Simulation summary

When amorphous Ta43Zr43Y14 oxide is calculated with r²SCAN+rVV10 (remark: a learned potential made the glass), the density is 6.642 g/cm³, the Young's modulus is 115 GPa, the mean coordination of the cations is 6.22, the mean bond length is 2.097 Å and the formation energy is -3.40 eV/atom.